DFT results

DFT (r2SCAN) run on rhombohedral LiMnScTi3O8 (space group R3m, no. 160) finished: bulk modulus B = 147 GPa
DFT (r2SCAN) run on Fe8Os5Ir3Al31 (space group Pmm2) finished: bulk modulus B = 177 GPa
DFT (r2SCAN) run on cubic Ti3Cu2O (space group P4132, no. 213) finished: bulk modulus B = 164 GPa
r2SCAN+rVV10 run on monoclinic Hf(CN2)2 (space group P21/c, no. 14) finished: bulk modulus B = 116 GPa
DFT (r2SCAN) run on cubic Zr3TiPt2N (space group Fd-3m, no. 227) finished: bulk modulus B = 195 GPa
r2SCAN+rVV10 run on cubic WTeI (space group F-43m, no. 216) finished: bulk modulus B = 55 GPa
r2SCAN+rVV10 run on tetragonal Rb2BaSnTe4 (space group I-42m, no. 121) finished: bulk modulus B = 18 GPa
DFT (r2SCAN) run on β-CdP2 (space group P43212) finished: bulk modulus B = 62 GPa
DFT (r2SCAN) run on orthorhombic AlS (space group Pnma, no. 62) finished: bulk modulus B = 25 GPa
r2SCAN+U run on orthorhombic MoO3 (space group Ama2, no. 40) finished: bulk modulus B = 45 GPa
DFT (r2SCAN) run on cubic TiW3Re4 (space group Im-3m, no. 229) finished: bulk modulus B = 329 GPa
DFT (PBEsol) run on cubic ThFe4Sb12 (space group Im-3, no. 204) finished: bulk modulus B = 103 GPa